Relaxed structures from a DFT study of Zn on Hf's site near the interface of amorphous HfO2 on amorphous In3GaZn2O8

They can include metastable forms and reference structures, such as a clean host or a free molecule. Learned potentials proposed many of the starting structures, and made any amorphous part.

A periodic cell (Ga10Hf40In30O160Zn20), relaxed in r2SCAN:
260
Lattice="11 0 0 0 11 0 0 0 26.6804" pbc="T T T"
In 1.68 9.267 0.22
O 2.939 0.271 0.263
O 4.33 5.743 0.29
O 4.393 0.22 0.616
Ga 0.798 4.036 0.725
O 3.502 8.311 0.671
O 10.39 5.284 0.765
In 9.494 1.915 1.092
O 0.402 7.717 1.101
Zn 4.883 2.124 1.204
O 6.768 9.97 1.224
O 6.977 5.262 1.405
Zn 6.833 7.308 1.387
O 8.787 7.42 1.537
In 9.793 9.307 1.82
O 0.475 2.603 1.898
O 0.773 10.178 1.93
O 1.9 5.032 1.952
In 3.677 6.491 2.075
In 4.816 9.525 2.077
In 8.863 5.302 2.304
In 1.756 0.982 2.367
Ga 0.778 6.461 2.439
O 9.174 0.25 2.452
Zn 7.195 0.369 2.459
O 6.388 2.255 2.491
O 3.479 2.209 2.566
Zn 6.01 4.15 2.631
O 5.388 7.591 2.743
O 9.055 3.21 2.789
O 3.134 10.412 3.124
O 2.173 7.312 3.298
Zn 2.99 3.873 3.414
O 4.581 5.046 3.494
O 10.503 5.871 3.617
O 5.77 10.703 3.678
Zn 4.287 0.91 3.919
O 10.344 9.025 3.931
In 1.605 9.184 3.888
Zn 7.706 2.428 4.02
In 10.925 3.502 4.029
O 7.853 5.612 4.211
O 0.636 1.348 4.272
In 9.95 0.068 4.572
In 5.735 6.607 4.701
In 9.22 7.367 4.719
O 1.806 3.944 4.9
O 7.258 8.098 4.897
O 8.023 0.699 4.97
In 6.649 9.934 5.45
O 3.488 1.418 5.536
O 7.007 3.102 5.699
O 9.739 3.725 5.694
O 3.861 6.912 5.793
Ga 8.035 4.679 5.876
O 1.893 9.133 5.945
In 1.522 1.372 6.263
In 2.599 5.281 6.307
O 6.29 5.499 6.376
O 4.755 9.73 6.473
O 10.735 0.095 6.557
O 9.857 8.013 6.587
Ga 3.433 8.434 6.72
Ga 4.226 0.453 6.937
Zn 5.458 3.583 6.897
In 7.627 1.465 6.995
Zn 0.307 9.204 7.038
O 7.535 10.388 7.276
O 5.564 1.573 7.458
O 8.755 5.385 7.481
O 0.969 5.619 7.496
O 3.79 4.2 7.565
In 10.528 4.057 7.713
O 2.689 0.41 7.916
O 0.835 2.374 7.98
Ga 9.102 7.13 7.969
O 9.073 2.357 8.127
Zn 6.449 6.038 8.186
O 3.01 8.097 8.528
In 10.319 0.606 8.593
O 6.349 4.052 8.812
O 7.507 7.616 8.787
O 0.528 9.773 8.927
Zn 1.381 6.716 9.044
In 7.032 9.732 9.157
O 10.363 7.059 9.31
Zn 2.11 2.067 9.416
Zn 5.42 1.328 9.464
In 2.633 9.973 9.51
In 4.354 4.45 9.603
O 4.912 10.408 9.646
O 7.285 1.174 9.746
In 8.021 3.365 9.796
O 10.037 4.284 9.838
O 5.342 6.387 9.8
O 9.082 10.049 9.782
O 3.995 2.451 9.94
O 2.679 5.66 10.214
Ga 10.516 8.808 10.312
O 10.453 1.25 10.54
In 3.756 7.392 10.658
O 2.309 0.54 10.8
Ga 9.787 5.947 10.817
O 1.273 7.914 10.773
In 6.992 7.093 11.065
O 1.662 3.032 11.218
O 7.992 5.287 11.191
O 6.583 9.11 11.181
In 8.565 0.589 11.281
O 9.148 7.69 11.379
In 10.623 3.082 11.631
O 3.468 9.163 11.639
Ga 5.095 10.143 11.613
O 8.51 2.711 11.804
Zn 0.754 0.401 11.87
In 3.571 1.962 11.987
O 4.061 4.102 12.105
In 2.06 4.876 12.092
O 10.835 9.707 12.113
O 10.884 5.286 12.197
O 5.434 0.905 12.265
O 5.27 6.843 12.497
In 1.4 8.371 12.812
Zn 8.104 4.264 12.917
O 8.056 10.686 13.035
In 9.146 8.812 13.148
O 10.827 1.524 13.175
Ga 5.006 5.172 13.218
O 2.304 6.513 13.444
O 2.644 1.013 13.628
O 5.195 9.861 13.686
O 6.424 4.164 13.759
O 1.245 3.928 13.956
O 10.713 7.587 13.954
O 7.689 7.68 14.032
Zn 5.828 8.037 13.99
Hf 6.384 0.404 14.203
O 9.278 4.656 14.394
Hf 0.093 5.668 14.38
Zn 3.4 10.381 14.398
Zn 9.814 0.725 14.691
Hf 1.204 2.067 14.689
O 2.265 8.792 14.744
O 4.364 5.317 14.985
O 5.239 1.949 15.059
O 8.123 0.367 15.388
Hf 3.156 6.959 15.367
O 0.527 10.974 15.392
Zn 8.327 6.719 15.517
O 10.439 2.42 15.682
Hf 5.863 3.908 15.715
O 4.901 8.003 15.706
O 1.55 5.852 15.934
O 2.497 2.395 16.234
O 5.866 10.766 16.178
O 7.536 2.79 16.304
O 7.022 5.43 16.349
O 10.044 5.98 16.263
Hf 9.279 3.895 16.371
O 3.169 10.714 16.377
Hf 1.371 9.74 16.642
Hf 4.38 1.249 16.805
O 7.666 7.935 17.032
Hf 5.862 8.954 17.24
Hf 7.853 0.908 17.283
O 4.72 3.429 17.328
O 2.546 7.813 17.319
O 10.852 8.283 17.332
O 0.153 4.098 17.592
O 9.576 10.662 17.635
Hf 0.633 6.399 17.67
Hf 2.018 3.296 17.923
O 8.649 4.617 18.185
O 5.991 1.298 18.266
O 9.24 2.026 18.282
Hf 7.104 6.001 18.319
Hf 9.093 8.792 18.295
O 5.324 7.305 18.372
O 7.301 10.059 18.477
O 1.385 10.597 18.5
O 3.4 1.876 18.666
O 2.232 5.169 18.73
O 4.647 9.787 18.738
O 0.899 2.071 19.086
Hf 3.545 8.055 19.172
Hf 10.512 0.495 19.263
Hf 5.245 2.992 19.388
Hf 10.055 3.637 19.389
O 6.085 4.761 19.388
O 10.681 5.85 19.493
O 8.371 7.16 19.453
O 1.483 7.678 19.727
O 10.131 9.379 19.931
Hf 2.612 0.555 20.04
Hf 6.236 10.961 20.11
O 6.803 2.257 20.494
Hf 1.543 5.746 20.619
O 3.728 6.671 20.644
O 4.57 1.04 20.716
O 9.874 1.922 20.695
O 8.721 4.435 20.713
O 2.974 9.576 20.73
O 0.751 0.088 20.986
O 0.527 3.987 20.96
O 7.983 10.863 21.017
O 4.291 3.693 21.082
Hf 9.312 6.296 21.119
Hf 0.757 9.008 21.191
O 2.333 1.872 21.64
O 5.849 9.518 21.563
Hf 7.481 3.415 21.949
O 0.129 6.921 21.88
Hf 0.361 2.145 21.991
O 8.032 7.552 22.032
Hf 4.417 5.491 22.172
O 6.419 5.123 22.363
Hf 8.034 9.522 22.444
O 2.312 5.611 22.48
Hf 4.143 2.162 22.572
Hf 4.071 9.131 22.557
O 10.167 9.304 22.715
O 2.019 8.548 22.822
O 8.863 5.332 23.05
O 4.168 0.068 23.09
O 6.177 2.253 23.22
O 4.876 7.323 23.231
O 8.836 2.621 23.28
O 0.248 0.788 23.592
O 4.025 4.007 23.579
O 0.406 3.313 23.71
Hf 7.232 6.567 23.76
Hf 1.352 6.842 23.777
O 8.52 10.828 24.107
O 7.214 8.625 24.162
O 3.083 1.782 24.506
Hf 9.679 4.21 24.538
Hf 10.461 10.149 24.524
Hf 7.569 1.688 24.671
O 3.832 9.204 24.787
O 10.97 5.817 24.879
O 5.729 5.712 24.952
O 2.838 6.29 24.981
Hf 4.132 0.138 25.127
Hf 1.107 1.935 25.094
O 6.102 0.224 25.158
O 0.513 8.353 25.157
O 8.428 6.26 25.41
O 8.009 3.492 25.519
Hf 3.802 4.345 25.534
Hf 4.523 7.371 25.575
O 0.739 0.053 25.918
Hf 7.362 9.784 25.953
O 10.55 2.86 26.12
O 2.089 3.533 26.194
O 9.339 9.171 26.211
O 5.188 3.109 26.302
Zn 6.662 4.618 26.305
Hf 10.057 7.059 26.276
O 8.276 0.862 26.446
O 6.195 8.097 26.407

A periodic cell (Ga20Hf79In60O320Zn41, charge +2), relaxed in HSE06:
520
Lattice="11 11 0 -11 11 0 0 0 26.6804" pbc="T T T"
In 1.695 9.278 0.175
O 4.368 5.91 0.346
In -9.331 9.386 0.295
O 4.272 16.825 0.256
O -8.267 11.385 0.407
O 5.021 11.084 0.549
O -6.821 11.286 0.525
O -7.501 8.428 0.575
Ga 0.817 4.055 0.723
O 3.454 8.358 0.702
Ga 0.862 15.053 0.716
O -0.575 5.346 0.824
In -1.321 12.762 0.944
O -0.448 16.397 0.901
In -1.487 2.001 1.092
O 0.36 7.784 1.099
Zn 5.062 12.927 1.121
O 0.441 18.825 1.09
O -4.325 9.932 1.197
Zn -6.181 13.055 1.158
O -3.997 5.31 1.416
Zn -4.206 7.364 1.375
Zn 6.936 7.439 1.429
O -3.943 16.354 1.421
O 7.498 9.701 1.452
O -2.105 18.367 1.532
O -2.243 7.462 1.602
In -1.224 9.346 1.757
In -1.359 20.399 1.812
O 1.933 5.116 1.89
In 4.845 9.569 1.948
O 0.76 10.22 1.872
In 1.962 11.956 1.9
O 0.605 13.555 1.88
O 1.947 16.046 1.945
O 0.534 2.699 1.999
In -6.255 9.599 2.01
In 3.655 17.542 2.034
O 0.683 21.231 2.023
In 3.672 6.615 2.117
Zn -3.846 11.479 2.197
In -2.139 5.348 2.332
In -2.081 16.268 2.336
Ga 0.754 6.487 2.389
O -1.86 11.245 2.407
Zn 7.232 11.386 2.374
In -9.242 12.018 2.368
Zn -5.061 15.186 2.407
Ga 0.733 17.449 2.352
O 9.252 11.457 2.508
O 3.583 13.185 2.462
O -4.627 13.316 2.464
O 6.495 13.289 2.478
Zn 5.939 15.128 2.464
O -7.516 13.23 2.614
O -5.676 7.656 2.728
O 5.397 7.694 2.75
O -1.9 3.288 2.802
O -1.836 14.169 2.752
O 3.13 10.447 2.947
O -7.911 10.416 3.121
O 2.13 18.345 3.208
Zn 3.009 3.949 3.321
O 2.112 7.395 3.26
Zn 3.017 14.859 3.273
O 4.617 5.11 3.417
O 4.608 16.064 3.422
O -0.505 5.963 3.606
O 5.773 10.723 3.57
O -5.249 10.787 3.589
O -0.503 16.994 3.627
In 1.56 9.295 3.717
In 1.509 20.183 3.763
O -0.698 9.083 3.882
Zn 4.216 11.873 3.877
Zn -3.294 13.442 3.941
O -0.779 20.109 3.923
In -0.031 3.511 4.029
Zn -6.766 11.909 3.951
Zn 7.733 13.463 4.011
In -0.01 14.326 4
O -3.099 16.633 4.228
O 0.652 1.349 4.324
O -3.094 5.671 4.251
O 0.614 12.255 4.295
In -1.101 11.092 4.506
In 9.929 11.14 4.544
In -5.279 6.62 4.647
In 5.76 6.608 4.668
In -1.803 7.416 4.66
In -1.783 18.383 4.676
O 1.819 4.112 4.779
O -3.761 8.146 4.811
O 1.829 14.99 4.752
O 7.262 8.111 4.874
O -2.998 11.708 4.927
O 7.995 11.704 4.964
In -4.411 9.97 5.328
In 6.62 9.947 5.351
O 3.432 12.319 5.522
O -7.563 12.358 5.591
O -1.206 14.689 5.63
O -1.225 3.714 5.663
O 3.819 6.936 5.675
O -3.958 14.104 5.666
O 7.046 14.126 5.707
O 3.795 17.915 5.676
O -9.195 9.242 5.798
O 1.835 9.319 5.765
Ga -2.919 15.655 5.845
Ga -2.939 4.695 5.874
In 2.576 16.258 6.217
In 2.598 5.309 6.277
O -4.698 5.561 6.338
O 4.727 9.727 6.337
In -9.493 12.135 6.302
In 1.491 12.08 6.251
O -4.689 16.522 6.345
O -6.292 9.715 6.358
O -1.126 7.9 6.542
Ga 3.343 8.489 6.537
O -0.389 11 6.521
O 10.649 11.036 6.532
Ga -7.666 8.46 6.56
O -1.13 18.905 6.56
Ga 4.23 11.417 6.93
In -3.385 12.44 6.939
Zn -5.505 14.596 6.883
Zn 5.488 14.614 6.886
Zn 0.286 9.149 6.978
Ga -6.769 11.403 6.975
In 7.599 12.445 6.985
Zn 0.27 20.154 7.003
O -3.573 10.374 7.193
O 7.436 10.375 7.219
O -5.442 12.575 7.409
O 5.542 12.585 7.4
O 3.834 4.279 7.516
O -2.216 5.305 7.486
O 0.998 5.521 7.513
O 3.82 15.281 7.499
O -2.201 16.286 7.456
O 1.002 16.502 7.486
In -0.442 3.979 7.688
In -0.434 14.954 7.657
O 2.71 11.272 7.924
O 0.831 13.226 7.91
Ga -1.857 18.013 7.95
O 0.832 2.256 7.95
Ga -1.869 7.04 7.95
O -8.301 11.273 7.955
O -1.923 2.314 8.074
O -1.93 13.305 8.063
Zn -4.654 6.069 8.168
Zn -4.643 17.041 8.17
O 2.815 8.1 8.26
O 2.827 19.093 8.296
In -0.715 11.562 8.561
In 10.281 11.577 8.582
O 7.533 7.537 8.744
O -3.479 7.565 8.737
O -4.671 15.074 8.813
O 6.322 15.096 8.801
O 0.462 9.748 8.862
O 0.448 20.76 8.879
Zn 1.459 6.722 9.007
Zn 1.466 17.706 8.982
In 7.02 9.634 9.087
In -3.981 9.668 9.079
O -0.61 7.018 9.297
O -0.59 18.01 9.294
Zn -5.572 12.338 9.428
Zn 5.415 12.322 9.42
Zn -8.88 12.922 9.386
Zn 2.122 12.916 9.351
In 2.594 9.774 9.534
In 4.296 15.465 9.547
In 4.305 4.457 9.564
In -8.419 9.774 9.557
O -5.994 10.402 9.573
O 5.022 10.39 9.57
O -1.974 10.033 9.73
O 9.014 10.043 9.744
O -3.708 12.251 9.724
O 7.284 12.294 9.713
In -2.977 14.354 9.741
In -2.99 3.382 9.753
O -0.968 4.234 9.806
O -5.736 6.415 9.834
O 5.266 6.408 9.832
O -0.964 15.227 9.789
O -7.023 13.447 9.902
O 3.974 13.455 9.881
O 2.656 5.65 10.26
Ga -0.514 8.794 10.264
O 2.653 16.658 10.261
Ga -0.515 19.793 10.271
O -0.586 1.188 10.535
O -0.575 12.185 10.512
O 1.307 8.028 10.718
O 2.314 11.438 10.747
O 1.321 19.043 10.726
Ga -1.204 5.9 10.791
O -8.691 11.436 10.777
Ga -1.197 16.894 10.781
In 7.003 7.038 10.983
In -4.001 7.054 10.985
In 3.778 7.175 11.132
O -4.374 9.064 11.146
In 3.776 18.189 11.116
O 1.646 2.954 11.204
O -2.999 5.266 11.164
O 6.63 9.05 11.157
In -2.477 11.574 11.241
In 8.492 11.592 11.237
O 1.65 13.958 11.185
O -2.988 16.259 11.165
O -1.847 7.655 11.336
O -1.837 18.655 11.327
O 3.564 9.138 11.534
Ga -5.844 10.128 11.524
Ga 5.155 10.12 11.529
In -0.393 3.02 11.586
O -7.431 9.144 11.567
In -0.387 14.019 11.565
O -2.483 2.704 11.774
Zn 0.751 11.371 11.84
O -2.479 13.696 11.763
Zn -10.262 11.376 11.857
In -7.446 12.908 11.94
In 3.562 12.912 11.916
O 4.042 4.056 12.109
In 2.032 4.777 12.113
O -0.209 9.681 12.096
O 4.044 15.064 12.104
In 2.035 15.776 12.109
O -0.207 20.682 12.101
O -0.127 5.221 12.181
O -5.579 11.872 12.23
O 5.426 11.873 12.21
O -0.119 16.23 12.17
O 5.407 6.735 12.545
O -5.605 6.755 12.551
In 1.314 8.313 12.792
In 1.321 19.327 12.799
Zn -2.94 4.214 12.902
Zn -2.955 15.199 12.892
O -2.969 10.679 12.994
O 8.046 10.698 13.005
In -1.888 8.79 13.09
In -1.888 19.801 13.078
O -0.135 1.524 13.182
O 2.598 6.589 13.175
O -0.157 12.516 13.154
O 2.581 17.592 13.205
Ga 4.975 5.086 13.266
Ga 4.989 16.09 13.256
O -8.341 12.018 13.62
O 2.638 12.018 13.573
O -5.787 9.855 13.707
O 5.202 9.854 13.668
O -4.613 15.062 13.786
O 6.4 15.081 13.78
O -0.306 7.482 13.872
O -0.302 18.494 13.873
O 1.266 3.936 13.977
Zn -5.129 8.041 14.008
Zn 5.869 8.048 13.964
O 1.244 14.937 13.959
O -3.269 7.733 14.11
O 7.728 7.751 14.095
Hf -4.632 11.406 14.188
Hf 6.375 11.4 14.195
Zn 3.375 10.367 14.33
O -1.801 4.604 14.421
Hf -0.016 5.577 14.381
Zn -7.605 10.365 14.376
O -1.805 15.617 14.4
Hf -0.014 16.583 14.363
Hf 1.226 2.047 14.709
O -8.774 8.776 14.688
O 2.241 8.765 14.655
Zn -1.179 11.728 14.683
Zn 9.809 11.757 14.698
Hf 1.21 13.033 14.679
O 4.329 5.286 15.007
O 4.345 16.297 15.001
O -5.802 12.906 15.121
O 5.224 12.913 15.083
Hf 3.144 6.996 15.342
O -2.894 11.408 15.34
Hf 3.157 17.973 15.324
O -10.473 10.977 15.411
O 0.524 10.968 15.392
O 8.106 11.412 15.379
Zn -2.702 17.707 15.538
Zn -2.693 6.692 15.561
O -0.538 2.448 15.668
O -6.122 8.004 15.695
O 4.908 7.967 15.666
O -0.556 13.443 15.66
Hf -5.178 14.881 15.746
Hf 5.85 14.873 15.749
O 1.503 5.908 15.82
O 1.496 16.911 15.837
O -5.087 10.787 16.236
O 5.89 10.757 16.18
O 2.471 13.387 16.239
O -0.971 5.926 16.274
O 3.14 10.712 16.295
O -8.52 13.304 16.326
O -3.505 13.778 16.335
O -0.988 16.943 16.253
Hf -1.738 3.858 16.429
O -4.003 5.408 16.378
O -7.821 10.667 16.37
O 7.508 13.774 16.366
Hf -1.756 14.863 16.395
O -4.03 16.425 16.353
Hf -9.625 9.728 16.645
Hf 1.381 9.745 16.682
Hf 4.36 12.207 16.833
Hf -6.619 12.2 16.881
O -3.363 7.913 17.064
O 7.648 7.909 17.062
Hf 5.819 8.929 17.191
O 2.514 7.815 17.269
O -0.162 8.265 17.329
Hf -5.162 8.941 17.255
Hf -3.195 11.874 17.253
Hf 7.803 11.889 17.302
O 4.72 14.375 17.338
O 2.495 18.792 17.281
O -6.325 14.394 17.362
O -0.185 19.266 17.378
O 0.177 4.074 17.623
Hf 0.692 6.406 17.644
O -1.507 10.652 17.643
O 0.131 15.105 17.608
Hf 0.625 17.393 17.634
O 9.501 10.655 17.657
Hf 1.983 14.275 17.927
Hf 2.028 3.265 17.988
O -2.363 4.612 18.222
O -2.395 15.618 18.186
O -1.738 2.035 18.255
Hf -3.916 5.999 18.342
Hf -1.909 8.759 18.292
O 5.955 12.247 18.313
O -1.801 13.029 18.269
Hf -3.899 17.043 18.306
Hf -1.95 19.794 18.341
O -5.719 7.311 18.356
O 5.329 7.364 18.418
O -5.006 12.314 18.353
O 4.518 9.872 18.527
O -3.736 10.029 18.515
O 7.241 10.01 18.516
O -9.673 10.605 18.489
O 1.28 10.672 18.481
O 2.229 5.147 18.728
O -6.402 9.801 18.695
O 3.358 12.877 18.664
O 2.21 16.146 18.788
O -7.522 12.872 18.86
O 0.928 2.045 19.139
O 0.86 13.102 19.135
Hf -0.504 0.51 19.24
Hf -7.458 8.101 19.183
Hf -0.585 11.507 19.288
Hf -0.945 3.647 19.419
Hf 3.653 8.134 19.402
Hf 5.253 13.983 19.413
Hf -5.742 14.094 19.407
Hf -1.014 14.626 19.414
O -4.94 15.826 19.391
O 5.973 15.822 19.375
O -0.284 5.88 19.488
O -2.635 7.155 19.466
O -0.393 16.825 19.488
O -2.66 18.169 19.488
O 1.564 7.693 19.762
O 1.518 18.589 19.752
O -0.866 9.356 19.907
Hf 5.906 10.704 20.024
O -0.957 20.452 19.988
Hf -8.505 11.56 20.103
Hf 2.472 11.665 20.066
Hf -4.626 10.979 20.151
O 6.816 13.408 20.505
Hf 1.558 5.766 20.63
O -8.142 9.59 20.633
O -4.35 13.186 20.606
Hf 1.374 16.647 20.622
O -1.145 1.894 20.703
O -2.254 4.469 20.726
O 3.685 6.529 20.66
O 4.507 12.035 20.702
O -1.187 12.957 20.71
O -2.391 15.428 20.703
O 2.716 9.719 20.755
O -6.912 7.221 20.922
O 5.072 9.033 20.906
O 0.5 3.992 20.997
O -2.886 10.861 20.967
O -10.3 11.096 21.005
O 0.606 11.157 21.01
Hf -1.671 6.315 21.123
O -6.528 11.677 21.124
O 4.241 14.705 21.059
O 0.383 14.963 21.059
Hf -1.754 17.274 21.136
Hf 0.701 9.046 21.2
O -6.66 14.679 21.177
Hf 0.782 19.982 21.174
O 7.342 10.606 21.374
O -5.004 9.549 21.601
O -8.688 12.936 21.667
O 2.282 12.914 21.699
O 0.136 6.956 21.885
O 0.074 17.905 21.868
Hf -3.555 14.418 22.023
Hf 7.527 14.438 21.983
Hf 0.34 2.15 22.054
O -2.941 7.548 22.051
Hf 0.293 13.08 22.081
Hf 4.482 16.481 22.092
O -2.972 18.57 22.087
O -4.545 5.136 22.341
Hf 4.4 5.545 22.275
O 2.379 16.721 22.335
Hf -6.849 8.886 22.406
O -6.853 11.128 22.425
O -4.597 16.148 22.449
O 2.282 5.636 22.541
Hf -2.941 9.51 22.462
Hf 3.9 9.187 22.589
Hf 8.248 9.488 22.636
Hf 4.159 13.161 22.612
O -0.861 9.363 22.737
Hf -6.909 13.276 22.746
O 2.038 19.513 22.747
O 1.968 8.576 22.848
O -0.721 20.312 22.754
O -2.123 5.312 23.085
O 4.274 11.065 23.115
O -2.142 16.32 23.051
O -2.067 2.597 23.284
O -5.951 7.241 23.291
O 4.777 7.407 23.264
O -4.874 13.314 23.28
O 6.224 13.34 23.259
O -2.173 13.6 23.28
O 4.065 15.07 23.54
O 0.426 0.751 23.645
O 3.987 4.079 23.718
O 0.56 11.645 23.693
O 0.474 3.278 23.801
Hf -3.774 6.557 23.781
Hf 1.347 6.876 23.807
O 0.398 14.21 23.789
Hf -3.698 17.564 23.817
Hf 1.371 17.856 23.757
O -3.67 8.607 24.176
O -2.484 10.891 24.15
O 8.68 10.866 24.218
O 7.331 8.624 24.256
Hf -1.26 4.196 24.544
O -7 9.23 24.471
O -7.846 12.587 24.484
O 3.215 12.841 24.509
Hf -0.59 10.233 24.597
Hf -1.284 15.195 24.551
Hf -0.411 21.155 24.607
Hf -3.504 12.678 24.732
Hf 7.606 12.683 24.656
O 3.753 9.274 24.847
O -0.046 5.895 24.904
O -0.023 16.853 24.871
O 2.873 17.295 24.887
O -5.248 5.679 24.993
O 5.759 5.865 25.01
O 6.205 11.194 24.983
O 2.819 6.383 25.061
Zn -6.799 11.046 25.1
O -4.902 11.211 25.078
Hf 1.252 1.869 25.164
O 0.517 8.498 25.209
Hf 1.171 12.878 25.239
O 0.633 19.39 25.166
Hf 4.18 11.18 25.263
O -2.9 3.467 25.534
O -2.586 6.228 25.466
Hf -6.489 7.436 25.483
O -3 14.532 25.46
Hf 3.894 15.36 25.523
O -2.527 17.245 25.46
Hf 4.519 7.49 25.591
Hf 3.818 4.489 25.677
Hf -3.736 9.799 25.917
Hf 7.404 9.89 26.052
O -10.452 11.154 26.093
O -0.144 11.519 26.144
O -0.365 2.905 26.21
O 2.164 3.522 26.238
O -0.401 14.098 26.191
O 2.174 14.524 26.212
O -1.602 20.161 26.182
Zn -4.223 4.652 26.295
Hf -0.998 7.091 26.309
O -1.736 9.171 26.26
Zn -4.234 15.72 26.309
Hf -0.889 18.105 26.32
O -4.818 8.082 26.356
O 5.262 14.179 26.381
O 2.394 11.339 26.475
O -5.79 14.334 26.501
O 6.072 8.37 26.56
O 8.152 11.926 26.569
O -2.98 11.982 26.604
